Computed values

Task: estimate the PBEsol result for a random distribution of interstitial nitrogen in Cu (Fm-3m) (12.0 per 100 lattice sites).
Answer: shortest distance from N to the nearest N 2.58 Å, shortest distance from N to the nearest Cu 1.84 Å and shortest distance from Cu to the nearest Cu 2.39 Å

Q: What does optB88-vdW//rev-vdW-DF2 give for TaI5* + SiI3* -> TaI4* + SiI4* on Si-terminated TaSi2 (10-12) (remark: the same calculation in rev-vdW-DF2 missed its lab check; close to its periodic image, so may depend on the cell's size; a lower path, on which other bonds change too, may exist; the barrier may be far too high, as the path may not begin at the reactant's lowest pose; further bonds break past the saddle)?
A: The activation barrier from the separately adsorbed reactants is 0.64 eV.

Q: What does r2SCAN give for an O atom (bonded to 2 In and 1 Ga; 3.13 Å from the defect) at an O vacancy holding one H (charge +1; as H on metal; the missing O was bonded to 2 In, 1 Ga and 1 Zn; nearest metals In at 2.0 Å, Zn at 2.2 Å, In at 2.8 Å, Ga at 3.3 Å and Ga at 3.5 Å) in melt-quenched amorphous InGaZnO4 (quench rate 270 K/ps) (remark: not checked against measurements; a learned potential made the glass; includes a lasting rearrangement of the glass; without the cell's charged background, about 0.2 eV higher per unit of positive charge; with the core hole its sign may differ)?
A: The initial-state O 1s binding-energy shift (relative to its element's mean in the defect-free film) is 0.48 eV and the initial-state O 1s binding-energy shift (relative to the same atom without the defect) is 0.02 eV.

Q: What does ωB97M-V//ωB97X-D3(BJ) give for the product complex of the gas-phase abstraction TiCpCl3 + SiH3 → TiCpCl2 + SiH3Cl (doublet) (remark: not checked against measurements)?
A: The enthalpy at 298 K relative to the separated reactants is -164.6 kJ/mol.

Task: estimate the B2GP-PLYP-D3(BJ)//ωB97X-D3(BJ) result for the gas-phase dissociative electron attachment e⁻ + chd → C6H7⁻ (SMILES [CH]1C=CC=CC1) + H (parent molecule: 1,3-cyclohexadiene) (remark: not checked against measurements).
Answer: thermochemical threshold energy at 0 K 2.60 eV

Task: estimate the B2GP-PLYP-D3(BJ)//ωB97X-D3(BJ) result for the gas-phase dissociative electron attachment e⁻ + SiF3(OMe) → SiF2(OMe) + F⁻ (remark: not checked against measurements).
Answer: thermochemical threshold energy at 0 K 3.62 eV

Q: What does r2SCAN+rVV10 give for the etch step (*C)3Si(OH) + HCl(g) → (*C)3SiCl + H2O(g) (HCl replacing OH) on OH-covered 4H-SiC(0001) (one OH on each outermost Si) (0.98 nm² cell) (remark: on the hexagonally stacked one of this polytype's two terraces; the saddle may be that of another motion; so low a frequency is only rough)?
A: The lower bound on the transition state's imaginary frequency is 93 cm-1.

Task: estimate the rev-vdW-DF2 result for CH3NH2* dissociation to CH3* + NH2* on Si-terminated MoSi2(112) (tetragonal phase) (remark: not checked against measurements).
Answer: reaction energy (each species adsorbed separately) -1.17 eV